DFT results

At the GGA-PBE level, BaSrZrTiO6 (Pmmm) (remark: doubtful: it includes the strain energy of another functional's geometry) shows a formation energy of -3.15 eV/atom.
According to AM05, SrPbPBr (Pmm2) has a formation energy of -0.76 eV/atom.
At the WC level, HfSiO₄ (I4̄m2) shows a formation energy of -3.03 eV/atom. Measurements on HfSiO4 (hafnon (zircon structure), I41/amd) find a formation enthalpy of -2050.6 kJ/mol (298 K, drop solution calorimetry).
According to GGA-PBEsol, ZnHfO₃ (R3c) has a formation energy of -2.71 eV/atom.
According to GGA-PBEsol, Ir3Ni5Ge2Si6 (Pm) (remark: doubtful: it includes the strain energy of another functional's geometry) has a formation energy of -0.55 eV/atom.
At the rSCAN level, Cd₂SeTe (P4/mmm) (remark: doubtful: it includes the strain energy of another functional's geometry) shows a formation energy of -0.47 eV/atom.
According to DFT-LDA, In₂Ga₃As₅ (R3m) has a formation energy of -0.26 eV/atom.
At the GGA-PBE level, Fe2P (P-62m) (remark: doubtful: it includes the strain energy of another functional's geometry) shows a formation energy of -0.41 eV/atom. Experimentally, Fe2P (P-62m) has a formation enthalpy of -161 kJ/mol (298 K).
According to SCAN, TiGe (Fm3̄m) has a formation energy of -0.57 eV/atom.
At the GGA-PBEsol level, InGaAlP₃ (Imm2) shows a formation energy of -0.37 eV/atom.
According to optB88-vdW, SnGe₃S₂Se₂ (Pm) has a formation energy of -0.43 eV/atom.
According to MACE-MPA-0 (machine-learned potential), PdPt5GeSi5 (Pmm2) has a formation energy of -0.54 eV/atom.
According to PET-MAD-S 1.6+D3(BJ) (machine-learned potential), AgSbF₂Br₂ (Pmn2₁) (remark: doubtful: it relaxed to a cell whose proportions differ from the given one's by over 8%) has a formation energy of -1.42 eV/atom.
At the GGA-PBEsol level, HfZrSi₃ (Cc) (remark: doubtful: it includes the strain energy of another functional's geometry) shows a formation energy of -0.67 eV/atom.
According to GGA-PBE, YSc₂InN₄ (P2/m) (remark: doubtful: it includes the strain energy of another functional's geometry) has a formation energy of -1.26 eV/atom.
At the MACE-MPA-0 (machine-learned potential) level, Ba₂HgB₂O₆ (R3̄m) shows a formation energy of -2.38 eV/atom.